Simulation summary

compound  symmetry  case  functional  result
orthorhombic CsCuZrSe3  Cmcm  -  r2SCAN+rVV10  bulk modulus B0 40 GPa
La6C2As5H6  R-3m  -  r2SCAN+D4  crystal density 5.30 g cm⁻³; energy above the convex hull of competing phases 121 meV atom⁻¹; electronic DOS g(EF) 0.16 per eV per atom
LiNiSi2O6 clinopyroxene  P21/c  -  r2SCAN+U  total magnetic moment per atom 0.10 μ_B/atom
hexagonal CuHgZn14  P-6m2  -  r2SCAN+rVV10  bulk modulus B0 99 GPa
cubic CdSeS  P213  -  r2SCAN+rVV10  total magnetic moment per atom 0.00 μ_B/atom
rhombohedral KPrSe2  R-3m  -  r2SCAN+rVV10  crystal density 4.52 g cm⁻³; energy above the convex hull of competing phases -153 meV atom⁻¹
trigonal YAu3Zn2  P-3m1  -  GGA-PBEsol  formation energy per atom -0.54 eV/atom
hexagonal Mg16Se13S3  P63/mmc  -  r²SCAN  total magnetic moment per atom 0.00 μ_B/atom
triclinic Cs2Mg2PtTiSb2O12  P-1  -  r²SCAN  shear elastic modulus 34 GPa; modulus of elasticity 89 GPa
trigonal Hf9Si8N16  P31m  no spin  r²SCAN  atomic volume 12.5 Å³ per atom
monoclinic Y3SiTe2  C2/m  -  r²SCAN  bulk modulus B0 64 GPa
cubic WCo6Ge  Fm-3m  -  r²SCAN  crystal density 11.14 g cm⁻³; energy above the convex hull of competing phases 206 meV atom⁻¹; cohesive energy Ec 4.85 eV/atom; electronic DOS g(EF) 0.95 per eV per atom
tetragonal Li6MgSiAs4  I-42m  -  r²SCAN  total magnetic moment per atom 0.00 μ_B/atom
trigonal RbCu3S2  P-3m1  -  r²SCAN  total magnetic moment per atom 0.00 μ_B/atom
NiSe6I2  P-1  (111) surface  the study of adsorption in HSE06 (starting from r2SCAN+rVV10's structures)  HSE06 adsorption energy of CO -0.01 eV
monoclinic Ge2MoN4  P21/m  -  r²SCAN  crystal density 5.44 g cm⁻³; energy above the convex hull of competing phases 278 meV atom⁻¹; cohesive energy Ec 4.72 eV/atom
cubic V4Mn3Fe  Im-3m  -  r²SCAN  average formation energy E_f for a vacancy set 2.70 eV
Ta2Au2C  P-3m1  -  r²SCAN  formation energy per atom -0.40 eV/atom
CuNbO3  C2/m  N on O's site  the study of a defect (r2SCAN, against HSE06's band edges, with one trapped carrier's self-interaction removed)  dopant defect formation energy with EF at the centre of the gap 2.97 eV
monoclinic Cu2Nb3O10  P21/c  -  r²SCAN  formation energy per atom -2.16 eV/atom
monoclinic LaPSe4  P21/m  -  HSE06+D3  formation energy per atom -1.05 eV/atom
cubic Li3TeF  Pm-3m  -  r²SCAN  bulk modulus B0 42 GPa
orthorhombic NaAlZrO4  Pnma  -  HSE  total magnetic moment per atom 0.00 μ_B/atom
ZrTi3Ru4  Im-3m  -  r²SCAN  atomic volume 15.2 Å³ per atom